DFT results

- monoclinic Sr$_{2}$InSbO$_{6}$ (space group P2$_{1}$/c, #14): DFT-r2SCAN highest mode slope 7.3 cm-1/GPa, highest mode Gruneisen parameter 1.52, least Gruneisen parameter of modes from 50 cm-1 0.77, bulk modulus 153 GPa
- La3AgSnS7 (space group P63): DFT-r2SCAN highest mode slope 5.3 cm-1/GPa, highest mode Gruneisen parameter 0.83, least Gruneisen parameter of modes from 50 cm-1 0.44, bulk modulus 61 GPa
- rhombohedral mercury cadmium oxide HgCd$_{2}$O$_{3}$ (space group R$\bar{3}$m, #166): DFT-r2SCAN highest mode slope 6.1 cm-1/GPa, highest mode Gruneisen parameter 0.98, least Gruneisen parameter of modes from 50 cm-1 0.3, bulk modulus 106 GPa
- α-nickel molybdate (space group C2/m, #12): r2SCAN+U highest mode slope 5.0 cm-1/GPa, highest mode Gruneisen parameter 0.69, least Gruneisen parameter of modes from 50 cm-1 -0.5, bulk modulus 136 GPa
- 1T-platinum diselenide: r2SCAN+rVV10 highest mode slope -1.8 cm-1/GPa, highest mode Gruneisen parameter -0.17, least Gruneisen parameter of modes from 50 cm-1 -0.22, bulk modulus 21 GPa
- tetragonal PdBi$_{2}$: r2SCAN+rVV10 highest mode slope 3.2 cm-1/GPa, highest mode Gruneisen parameter 1.90, least Gruneisen parameter of modes from 50 cm-1 1.5, bulk modulus 60 GPa
- IrSn2 (space group Fm-3m): DFT-r2SCAN highest mode slope 3.0 cm-1/GPa, highest mode Gruneisen parameter 2.60, least Gruneisen parameter of modes from 50 cm-1 2.6, bulk modulus 129 GPa
- TbCr4Al8 (space group I4/mmm): DFT-r2SCAN highest mode slope 5.8 cm-1/GPa, highest mode Gruneisen parameter 1.44, least Gruneisen parameter of modes from 50 cm-1 1.13, bulk modulus 97 GPa
- ZrSi2 (space group Cmcm): DFT-r2SCAN highest mode slope 4.0 cm-1/GPa, highest mode Gruneisen parameter 1.13, least Gruneisen parameter of modes from 50 cm-1 0.93, bulk modulus 127 GPa
- orthorhombic Sr$_{2}$BN$_{2}$F (space group Pnma, #62): DFT-r2SCAN highest mode slope 9.8 cm-1/GPa, highest mode Gruneisen parameter 0.40, least Gruneisen parameter of modes from 50 cm-1 -1.4, bulk modulus 73 GPa
- tetragonal Sc$_{5}$Sb$_{4}$S (space group I4/mmm, #139): DFT-r2SCAN highest mode slope 7.2 cm-1/GPa, highest mode Gruneisen parameter 1.74, least Gruneisen parameter of modes from 50 cm-1 0.1, bulk modulus 73 GPa
- orthorhombic cobalt nickel silicide CoNiSi (space group Pnma, #62): DFT-r2SCAN highest mode slope 3.3 cm-1/GPa, highest mode Gruneisen parameter 1.68, least Gruneisen parameter of modes from 50 cm-1 1.08, bulk modulus 208 GPa